{"compound": "Ga3BNAs3", "space_group": "P1, No. 1", "system": "neutral vacancy on the As sublattice (V_{As}) (next to 4 Ga), 32-atom cell, from the pure elements", "method": "PBEsol", "energy of formation [eV]": 0.72}
{"compound": "Ba2CuZnO4", "space_group": "P4/mmm, No. 123", "system": "substitutional Ga on the Zn site (Ga_{Zn}), 1 in 4", "method": "optPBE-vdW", "DOS within ~0.4 eV of EF [states/eV per atom]": 0.200}
{"compound": "Mo2Rh5Co", "space_group": "Amm2, No. 38", "method": "r2SCAN", "DOS within ~0.4 eV of EF [states/eV per atom]": 0.683, "spin polarisation near the Fermi level [%]": 1.02, "maximum spin magnetic moment on a single atom [Bohr magnetons]": 1.753}
{"compound": "monoclinic zirconia", "system": "substitutional Sr on the Zr site (Sr_{Zr}), 1 in 8", "method": "PBEsol", "net spin magnetic moment per cell [Bohr magnetons]": 2, "maximum spin magnetic moment on a single atom [Bohr magnetons]": 0.413}
{"compound": "MgSc3Ir2", "space_group": "P4/mmm, No. 123", "system": "substitutional Ca on the Mg site (Ca_{Mg}), 1 in 4", "method": "PBEsol", "DOS within ~0.4 eV of EF [states/eV per atom]": 0.669}
{"compound": "In4Ga2N5As", "space_group": "P1, No. 1", "method": "LDA", "DOS within ~0.4 eV of EF [states/eV per atom]": 0.080}
{"compound": "Na2ZrF6 (sodium hexafluorozirconate)", "space_group": "P-31m, No. 162", "system": "neutral vacancy on the Na sublattice (V_{Na}), 27-atom cell, from the pure elements", "method": "MACE-MPA-0 (machine-learned potential)", "energy of formation [eV]": 5.11}
{"compound": "Mg3CdSn2O8", "space_group": "Imm2, No. 44", "system": "neutral vacancy on the O sublattice (V_{O}) (next to 3 Mg and 1 Sn), 28-atom cell", "method": "r2SCAN", "computed width of the largest electronic gap close to EF [eV]": 1.683, "computed energy gap between occupied and unoccupied states [eV]": 1.683}
{"compound": "ordered GeS0.25Te0.75", "space_group": "Cm, No. 8", "system": "neutral vacancy on the Te sublattice (V_{Te}) (site 1 of 4), 32-atom cell, from the pure elements", "method": "optB86b-vdW", "remark": "doubtful: it includes the strain energy of another functional's geometry", "energy of formation [eV]": 2.29}
{"compound": "Cr4ZnGaS8", "space_group": "I-4m2, No. 119", "system": "neutral vacancy on the Cr sublattice (V_{Cr}), 28-atom cell", "method": "HSEsol", "net spin magnetic moment per cell [Bohr magnetons]": 20, "maximum spin magnetic moment on a single atom [Bohr magnetons]": 2.971}
{"compound": "Ru4IrRh3Co2", "space_group": "C2, No. 5", "method": "PET-OMat-S (machine-learned potential)", "incompressibility [GPa]": 253}
{"compound": "Ti2In", "space_group": "I4/mmm, No. 139", "system": "substitutional Zr on the Ti site (Zr_{Ti}), 1 in 18", "method": "HSE06", "remark": "doubtful: it relaxed to a cell whose proportions differ from the given one's by over 8%", "DOS within ~0.4 eV of EF [states/eV per atom]": 0.543}
{"compound": "Sc6IrSb2", "space_group": "P-62m, No. 189", "method": "PET-OMAD-S (machine-learned potential)", "lowest zone-centre optic mode frequency (negative when imaginary) [cm-1]": 65.12}
{"compound": "(010)-oriented Sr2ScSbO6 surface", "space_group": "P21/c, No. 14", "system": "11.4 Å film", "method": "PBEsol", "valence band maximum below the vacuum level [eV]": 6.08}
{"compound": "Hf3Zr2S8Te2", "space_group": "P-3m1, No. 164", "system": "neutral vacancy on the S sublattice (V_{S}) (site 1 of 4), 45-atom cell", "method": "rVV10", "DOS within ~0.4 eV of EF [states/eV per atom]": 0.334}
{"compound": "MgSc4PdCu2", "space_group": "R-3m, No. 166", "method": "HSE06", "DOS within ~0.2 eV of EF [states/eV per atom]": 0.561}
{"compound": "(101)-oriented Au5Ag4Ge surface", "space_group": "P4/mmm, No. 123", "system": "8.6 Å film", "method": "r2SCAN", "electron work function [eV]": 4.54}
{"compound": "KHg4As3", "space_group": "P4/mmm, No. 123", "method": "WC", "DOS within ~0.4 eV of EF [states/eV per atom]": 0.321}
{"compound": "Pd6Sb2P", "space_group": "P-62m", "system": "(10-10) surface, 18.0 Å film", "method": "HSEsol", "electron work function [eV]": 4.76}
{"compound": "(010)-oriented LaNiO3 surface", "space_group": "C2/c, No. 15", "system": "5.4 Å film", "method": "HSE06", "remark": "doubtful: it includes the strain energy of another functional's geometry", "specific surface energy [J m⁻²]": 0.88}
{"compound": "Pd5S2", "space_group": "P-1, No. 2", "system": "neutral vacancy on the Pd sublattice (V_{Pd}) (3-fold site), 28-atom cell, S-rich", "method": "r2SCAN", "energy of formation [eV]": 0.12}
{"compound": "ramsdellite titanium dioxide", "system": "substitutional P on the O site (P_{O}) (site 1 of 2), 1 in 16", "method": "LDA", "remark": "doubtful: it includes the strain energy of another functional's geometry", "substitution energy [eV]": 7.05}
{"compound": "(110)-oriented Cs2KRhCl6 surface", "space_group": "Fm-3m, No. 225", "system": "14.9 Å film", "method": "SG4", "computed direct band gap [eV]": 1.348}
{"compound": "FrLuSe2", "space_group": "R-3m", "method": "HSE06", "computed direct band gap [eV]": 2.819}